First-principles data

At the r2SCAN+rVV10 level, Zn_4/MgO(100) (clean surface) (most stable of the structures adsorbed flat) shows a shortest Zn-Zn internuclear distance in the cluster of 2.58 Å, a shortest adsorbate–O(surface) distance of 2.18 Å, a qB(cluster) of -0.15 e, a total Hirshfeld spin moment of the cluster of 0.0 Bohr magnetons and an adhesion energy relative to the free cluster frozen in its supported geometry (positive = bound) of 1.43 eV.

At the r2SCAN+rVV10 level, Zn_3/InP(110) (clean surface) (most stable of the structures adsorbed flat) (remark: may include a change of the surface itself) shows a shortest Zn-Zn internuclear distance in the cluster of 2.47 Å, a shortest adsorbate–P(surface) distance of 2.32 Å, a qB(cluster) of 0.82 e, a total Hirshfeld spin moment of the cluster of 0.0 Bohr magnetons and an adhesion energy relative to the free cluster frozen in its supported geometry (positive = bound) of 3.52 eV.